DFT results

trigonal BaSn2 (No. 164) by r2SCAN → −ε′/ε″ (532 nm) 0.00, reflectance at 532 nm 49 %, T_vis (daylight, 10 nm thick film) 21 %, reflectance difference between polarizations at 532 nm 13 points
SrSn2Bi2 (R-3m) by r2SCAN → −ε′/ε″ (532 nm) 0.00, reflectance at 532 nm 61 %, T_vis (daylight, 10 nm thick film) 12 %